YbCuO2 (R-3m) by r²SCAN+U (remark: the magnetic order is undecided) -> largest atomic magnetic moment 0.89 μB, magnetization 0.20 T, energy of the lowest non-ferromagnetic order relative to the ferromagnetic state -0.3 meV per magnetic atom
Ta2VO6 (P4_2/mnm) by r²SCAN+U+rVV10 -> shear modulus 91 GPa, Young's modulus E 240 GPa
double perovskite Bi2NiMnO6 (P2_1/c) by r²SCAN+U -> ρ_calc 8.99 g/cm3
ZnSiN2 (I-42d) by TASK -> theoretical Eg,dir^TASK − Eg,fund^TASK 0.13 eV
LiGa6Si (Imm2) by r²SCAN+rVV10 -> average volume per atom 20.9 Å³/atom
Au3Si4P4H (Cmc2_1) by DFT (r2SCAN) -> magnetization M 0.00 μB/atom
BaPdF5 (C2/c) by DFT (r2SCAN) -> ρ_calc 5.45 g/cm3, E_compound − E_competing phases 15 meV per atom, cohesive energy 4.19 eV atom⁻¹
monoclinic MoO2 (P2_1/c) by DFT (r2SCAN) -> magnetization M 0.00 μB/atom
(103)-oriented Li2Ti3Pd2AuIn2Al surface (I-4m2) by DFT (r2SCAN) -> E_surf 1.48 J/m2
NaW2SbO8 (P1) by DFT (r2SCAN) -> average volume per atom 13.7 Å³/atom
wurtzite CdSe by HSEsol -> magnetization M 0.00 μB/atom
WN2H2 (P-3m1) by r²SCAN, from the optical spectrum -> free-carrier plasma frequency ωp 3.66 eV